Simulation summary

formula  space group  case  functional  result  expt.
BaCdAg2Zn  F222  -  HISS  calculated bandgap 0.0 eV  -
AgBS2  I-42d  -  GGA-PBEsol  hole conductivity effective mass (directional harmonic mean) 0.702 m_e; G_VRH 23.80 GPa; Young's modulus (Voigt–Reuss–Hill average) 66.41 GPa; elastic stiffness c11 154.7 GPa; elastic stiffness c12 92.60 GPa  -
ZnPd2MgLa  I-4m2  -  PET-MAD-S 1.6 (machine-learned potential)  elastic stiffness c44 23.48 GPa; isotropic Poisson ratio (VRH) 0.394; longitudinal sound velocity v_l (polycrystalline) 3.827 km/s; transverse acoustic velocity v_T in polycrystalline form 1.603 km/s; Θ_D (elastic) 198.5 K  -
RaZrO3  Pm-3m  -  OFR2  formation energy -3.4 eV per atom  -
Li3BrICl  Cc  -  PBEsol+D3(BJ)  calculated bandgap 4.3 eV  -
W3P  Pm-3n  -  r²SCAN  mass density 16.50 g/cc; nearest-neighbor distance averaged over all atoms 2.519 Å; a 4.894 Å; W-site bond length averaged over the 14 nearest neighbours 2.844 Å  -
KInRuH6  P312  -  HSE06  lowest zone-center optical phonon frequency (negative if imaginary) 75.42 cm⁻¹  -
AlGaIn2P4  P3m1  -  GAM  calculated bandgap 1.2 eV  Al0.25Ga0.25In0.5P (alloy, F-43m): band gap = 2.25 eV (disordered alloy, at direct-indirect crossover composition)
Mg3In  P63/mmc  on the lattice of Ti3In  GGA-PBEsol  resistivity ρ at 300 K 6 micro-ohm cm  -
CoIrMnGe  F-43m  at 9 GPa  PBEsol+DMFT  calculated bandgap 0.0 eV  -
TlLiS  P3m1  +1.12% shear strain between [0001] and [1-100]  r²SCAN  nearest-neighbor distance averaged over all atoms 2.570 Å; min. Li–1NN distance 2.389 Å; distance from Li to its farthest first-shell neighbor 2.390 Å  -
CuIr2Ag  P4/mmm  -  r²SCAN  resistivity–mean free path product in the basal plane 4.301 10⁻¹⁶ Ω m²; bulk resistivity × MFP, c direction 10.99 10⁻¹⁶ Ω m²  -